First-principles data

Compound & Space group & Case & Theory & Remark & Result & measured \\
\hline
WMo2Ru3 & P-6m2, no. 187 & - & GGA-PBEsol & - & DOS within ~0.2 eV of E_F 0.872 states/eV per atom; Hill shear modulus 132.8 GPa; VRH Young's modulus 348.6 GPa; stiffness matrix element C11 489.4 GPa; stiffness matrix element C12 256.6 GPa; stiffness matrix element C13 178.4 GPa & - \\
ScInN2 & Pmma, no. 51 & O-on-N substitution (O_N) (next to 5 In and 1 Sc), 1 in 16 & SevenNet-0+D3(BJ) (machine-learned potential) & - & substitution energy E_sub -2.16 eV & - \\
Cd3HgS4 & Pm-3m, no. 221 & - & r²SCAN & doubtful & k at 589 nm 0.140 & - \\
BaNiSi & P4/nmm, no. 129 & - & r2SCAN-L & - & DOS within ~0.2 eV of E_F 0.674 states/eV per atom & - \\
LaCrSe3(0 1 0) & Pnma, no. 62 & 5.9 Å film & GGA-PBEsol & - & mean NN distance 2.510 angstrom; extent of the slab's atomic coordinates along the surface normal 5.783 angstrom; minimum nearest-neighbour distance 2.358 angstrom & - \\
BaPd2Al & R-3m, no. 166 & Zn-on-Al substitution (Zn_Al), 1 in 8 & HSE06 & doubtful: it includes the strain energy of another functional's geometry & substitution energy E_sub 0.59 eV & - \\
chalcopyrite AgAlSe2 & I-42d, no. 122 & Zr-on-Al substitution (Zr_Al), 1 in 10 & LDA & - & computed largest energy gap near the Fermi level 1.083 eV; computed E_gap (HOMO-LUMO) 0.000 eV & undoped AgAlSe2 (chalcopyrite, I-42d): band gap 2.55 eV \\
Ti5RhSb2(1 0 1) & I4/mcm, no. 140 & 11.5 Å film & HSE06 & doubtful: it includes the strain energy of another functional's geometry & specific surface energy 1.61 J/m² & - \\
RuPt(10-11) & R-3m, no. 166 & 7.0 Å film & r²SCAN & - & specific surface energy 2.35 J/m² & - \\
HfPdNiAl & P63mc, no. 186 & Au-on-Ni substitution (Au_Ni), 1 in 8 & r²SCAN & - & substitution energy E_sub -0.04 eV & - \\
In5NP3As & R3m & (11-20) surface, 8.1 Å film & r²SCAN & - & CBM depth below vacuum 4.36 eV & - \\
Ag2HgSI2(1 0 0) & Cmc21, no. 36 & 20.3 Å film & HSE06 & - & CBM depth below vacuum 4.09 eV & - \\